{"formula": "Si(100)-2×1 slab with one OH on every dimer atom on one side of the row and one H on every dimer atom on the other", "case": "reaction O-H* + O-SiH(NMe2)2* → (O)2SiH(NMe2)* + HNMe2 (later ligand exchange; following O-H* + SiH(NMe2)3 → O-SiH(NMe2)2* + HNMe2; the grafted Si is bonded to one O of the surface), simulation box cross-sectional area: 1.18 nm2", "xc": "transition-state theory on HSE06-D3(BJ)//r2SCAN+rVV10 with a CCSD(T) cluster correction", "remark": "r2SCAN+rVV10 missed its lab check on barriers; may be largely strain", "log10 of the rate constant of crossing the barrier in s⁻¹ (100 °C)": -0.7, "log10 of the rate constant of crossing the barrier in s⁻¹ (200 °C)": 2.2, "log10 of the rate constant of crossing the barrier in s⁻¹ (300 °C)": 4.1, "log10 of the rate constant of crossing the barrier in s⁻¹ (400 °C)": 5.5}
{"formula": "metathesis reaction Ta(CH₃)₃I₂ + Al(CH₃)₃ → Ta(CH₃)₄I + Al(CH₃)₂I in the gas phase", "xc": "ωB97X-D3(BJ)", "Ta-I distance (reacting bond in the first reactant) [Å]": 2.67, "Ta-I Mayer bond order (reacting bond in the first reactant)": 1.14, "Hirshfeld charge on the Ta in the first reactant [e]": 0.61, "Al-C distance (reacting bond in the second reactant) [Å]": 1.96, "Al-C Mayer bond order (reacting bond in the second reactant)": 1.05, "Hirshfeld charge on the Al in the second reactant [e]": 0.59}
{"formula": "Gd-doped, O-deficient tetragonal Hf₀.₇₅Zr₀.₂₅O₂ (P42/nmc) with Gd on 6.25% of cation sites and compensating vacancies on 1.56% of O sites", "case": "cell and ions relaxed to zero stress, single Hf₂₃Zr₇Gd₂O₆₃ SQS cell", "xc": "r2SCAN+rVV10", "effective coordination number of Gd": 7.8, "mean bond length of Gd [Å]": 2.344, "effective coordination number of Hf": 6.7, "mean bond length of Hf [Å]": 2.140, "effective coordination number of Zr": 6.8, "mean bond length of Zr [Å]": 2.159}
{"formula": "BH₂OC(CH₃)(CHC(CH₃)(O))* → BH₂* + acac* on Mo(111)", "case": "acac: acetylacetonate", "xc": "harmonic transition-state theory on RPBE//rev-vdW-DF2", "remark": "a lower, chelated state may have been missed", "log10 of the forward rate constant in s⁻¹ (200 °C)": 10.2, "log10 of the forward rate constant in s⁻¹ (300 °C)": 10.7, "log10 of the forward rate constant in s⁻¹ (400 °C)": 11.0}
{"formula": "α-cristobalite SiO2(101) with 4.9 single silanols per nm²", "case": "reaction O-Pd(acac)* + HCOOH → O-Pd(O2CH)* + Hacac (co-reactant's ligand exchange; following O-H* + Pd(acac)2 → O-Pd(acac)* + Hacac; the grafted Pd is bonded to one O and one OH of the surface), 1.63 nm² cell", "xc": "r2SCAN+rVV10", "calculated gap of the thin slab with its surface states (before the step) [eV]": 2.65, "calculated gap of the thin slab with its surface states (at the transition state) [eV]": 1.80}
{"formula": "GaN", "case": "vacancy–Li complex (V_{N}–Li_{Ga}), charge +1, atom: Ga with 3 N at 1.86 to 1.88 Å, 2.3 Å from the defect", "xc": "PBEsol ΔSCF on r2SCAN geometries", "remark": "such values missed their lab check, which had only other elements", "core-level Ga 2p binding-energy shift (relative to the perfect crystal) [eV]": 1.28}
{"formula": "Al8SbAs7", "sg": "F-43m", "case": "Hf on Al's site, an ordered alloy, on the 16e site with 4 As neighbours at a mean 2.48 Å", "xc": "r2SCAN with HSE06 band edges", "remark": "a further charge may be stable; this method missed its lab check", "highest stable charge [e]": 1, "lowest stable charge [e]": 0.00}
{"formula": "In-Ga-O in the amorphous phase (In:Ga at. ratio 1:5)", "case": "O atom (bonded to 2 In and 2 Ga; 3.15 Å from the defect) at an O vacancy (charge +2; the missing O was bonded to 3 Ga; nearest metals Ga at 1.7 Å, Ga at 2.1 Å, Ga at 2.2 Å, Ga at 2.5 Å and Ga at 3.3 Å)", "xc": "r2SCAN meta-GGA", "remark": "not checked against measurements; a learned potential made the glass; without the cell's charged background, about 0.2 eV higher per unit of positive charge; with the core hole its sign may differ", "initial-state O 1s binding-energy shift (relative to its element's mean in the defect-free film) [eV]": 0.09, "initial-state O 1s binding-energy shift (relative to the same atom without the defect) [eV]": 0.01}
{"formula": "TiTaN2", "sg": "I41/amd", "case": "Re on Ti's site, an ordered alloy", "xc": "r2SCAN meta-GGA", "remark": "not checked against measurements", "solution energy (against bulk Re and bulk Ti) [eV]": 4.80}
{"formula": "V2N", "sg": "P-31m", "case": "O migration by the interstitial mechanism, at the highest saddle for diffusion in three dimensions, O next to 6 V, host N displaced off the lattice sites", "xc": "r2SCAN meta-GGA", "vibrational energy ħω of O in the fixed host (lowest of three modes) [meV]": 59, "vibrational energy ħω of O in the fixed host (middle of three modes) [meV]": 63, "vibrational energy ħω of O in the fixed host (highest of three modes) [meV]": 76}
{"formula": "gaseous SiH2Ph", "case": "name: dihydrido(phenyl)silicon", "xc": "binary-encounter-Bethe (BEB) theory on G0W0 levels//ωB97X-D3(BJ)", "remark": "not checked against measurements", "electron energy at the peak of the ionization cross section [eV]": 67}
{"formula": "reaction of Pt(NH₂)F₅ with NH₃ to form Pt(NH₂)₂F₄ and HF in the gas phase", "xc": "ωB97X-D3(BJ)", "remark": "spin-contaminated; a species has a lower, rearranged form", "Pt-N distance (new bond in the first product) [Å]": 1.92, "Pt-N Mayer bond order (new bond in the first product)": 0.96, "Hirshfeld charge on the Pt in the first product [e]": 0.76}
{"formula": "SiH2(NHtBu)2 adsorbed on a free monolayer of WS2", "case": "intact molecule, surface coverage 0.72 nm^-2", "xc": "r2SCAN+rVV10", "deformation energy of the surface [eV]": 0.00, "deformation energy of the adsorbate [eV]": 0.01, "interaction energy of the deformed adsorbate and surface [eV]": -0.65, "nonlocal dispersion term of the adsorption energy [eV]": -0.54}
{"formula": "N_O defect near the interface between amorphous HfO₂ and the amorphous In₃GaZn₂O₈ beneath it", "case": "2.6 Å from interface 1 in a-In₃GaZn₂O₈, coordinated by 3 In and 1 Zn", "xc": "HSE06 hybrid DFT", "remark": "one site in one model; a metastable level; the glass itself may hold the carrier; includes a wider rearrangement of the stack; not converged with the cell's size; its depth differs with its charge; this method missed its lab check; includes rebonding", "vertical level above valence band of amorphous In3GaZn2O8 (charge +3 to +4) [eV]": 0.61, "relaxation energy after the vertical transition (charge +3 to +4) [eV]": 1.47, "mass-weighted displacement ΔQ between the charge states (+4/+3) [amu^½ Å]": 7.1}
{"formula": "Hg-doped GaN (P63mc, 6.25% of Ga sites substituted, 2.7×10²¹ cm⁻³)", "case": "periodic charge-neutral doping, pristine r2SCAN lattice constants, SOC not included", "xc": "TASK on r2SCAN geometries", "remark": "not checked against measurements; the valence band edge is ill-defined", "calculated mean energy of the lowest minority-spin impurity band in the gap (above the valence band edge) [eV]": 0.08, "calculated bottom of the lowest minority-spin impurity band in the gap (above the valence band edge) [eV]": -0.17, "calculated top of the lowest minority-spin impurity band in the gap (above the valence band edge) [eV]": 0.89, "filling of the lowest minority-spin impurity band in the gap [%]": 84, "share on Hg of the lowest minority-spin impurity band in the gap [%]": 18, "share on Hg's neighbors of the lowest minority-spin impurity band in the gap [%]": 47}
{"formula": "Zn6 adsorbed on clean wurtzite ZnO(101̄0)", "case": "unreacted on the surface", "xc": "r2SCAN+rVV10", "remark": "this method missed its lab check; a larger cell may hold a lower, longer shape", "energy of the heaped or upright form less the flat-lying form [eV]": 0.00}
{"formula": "cubic SrTiO₃", "sg": "Pm3̄m", "case": "Sr-site vanadium", "xc": "r2SCAN meta-GGA", "unpaired electrons (charge +3)": 0.0, "unpaired electrons (charge +2)": 1, "unpaired electrons (charge +1)": 2, "unpaired electrons (charge 0)": 3, "local moment on the V atom (charge +2, in its PAW sphere) [μB]": 0.99, "local moment on the V atom (charge +1, in its PAW sphere) [μB]": 1.85}
{"formula": "ordered Hf₀.₅Zr₀.₅O₂", "sg": "Pc", "case": "Sr–N complex (Sr_{Hf}–N_{O}), ordered alloy, lowest-energy configuration for each charge state", "xc": "DD-r2SCAN", "remark": "not checked against measurements", "transition level above valence band (+2/+1) [eV]": 1.91, "pressure coefficient of the transition level's height above the valence band (+2/+1) [meV/GPa]": -17, "pressure coefficient of the transition level's depth below the conduction band (+2/+1) [meV/GPa]": 31}
{"formula": "the aqueous oxidation of the Si-C bond of SiF3-CH2SiH3 (a cluster model of SiC or SiCO) by HO2⁻", "case": "3 further explicit waters, etchant at 1 mol/L, multistep oxidation", "xc": "DLPNO-CCSD(T)/CBS//B3LYP-D4 plus ωB97M-V/SMD solvation", "remark": "this method missed its lab check; no saddle was found, so a constrained structure stands in for it; in ωB97M-V/SMD it lies below a neighboring minimum, so is no barrier from that side", "Gibbs energy of the first transition state relative to the separated reactants (Si-O forms, 25 °C) [kJ/mol]": 21.9}
{"formula": "Ga-Zn-O in the amorphous phase (Ga:Zn at. ratio 1:1)", "case": "Ga atom (bonded to 4 O; 3.82 Å from the defect) at an O vacancy (charge 0; the missing O was bonded to 1 Ga and 3 Zn; nearest metals Zn at 1.6 Å, Zn at 1.6 Å, Zn at 1.9 Å, Ga at 2.2 Å and Ga at 3.2 Å)", "xc": "r2SCAN meta-GGA", "remark": "not checked against measurements; a learned potential made the glass; with the core hole its sign may differ", "initial-state Ga 1s binding-energy shift (relative to its element's mean in the defect-free film) [eV]": -0.19, "initial-state Ga 1s binding-energy shift (relative to the same atom without the defect) [eV]": 0.01}
{"formula": "4H-SiC", "case": "F–Cl complex (Fᵢ–Cl_{C}), C_k site, net magnetic moment 0 μB when the charge is +2 and 1 μB when it is +1", "xc": "DD-r2SCAN", "remark": "such values missed their lab check", "relaxation energy (charge +2, from the geometry of charge +1) [eV]": 0.74, "Huang Rhys factor (charge +2, from the geometry of charge +1)": 14, "effective phonon energy (charge +2, along the +2/+1 configuration coordinate) [meV]": 48, "relaxation energy (charge +1, from the geometry of charge +2) [eV]": 0.46, "Huang Rhys factor (charge +1, from the geometry of charge +2)": 9.5, "effective phonon energy (charge +1, along the +2/+1 configuration coordinate) [meV]": 42}
{"formula": "Ti₂AlC", "sg": "P6₃/mmc", "case": "Na interstitial", "xc": "r2SCAN meta-GGA", "remark": "not checked against measurements; a structure wasn't relaxed in its final electronic state; it pushes an atom of Al off its site", "solution energy (against bulk Na) [eV]": 3.49}
{"formula": "single H trapped at an O vacancy in amorphous In–W–O with an In:W cation ratio of 14:1", "xc": "DD-PBE0", "remark": "a learned potential made the glass; not checked against measurements; only 4 of 12 sites gave a value", "standard deviation over sites of the reaction energy per H of filling the vacancy from H2 gas (charge 0 when empty and +1 when filled, Fermi level at the conduction band minimum) [eV]": 0.45}
{"formula": "the gas-phase protolysis SiCl(CH3)3 + CH3CH2OH → Si(CH3)3(OCH2CH3) + HCl", "xc": "ωB97M-V//ωB97X-D3(BJ)", "remark": "this method missed its lab check on activation energies", "activation enthalpy at 298 K (from separated reactants, singlet path) [kJ/mol]": 86.1}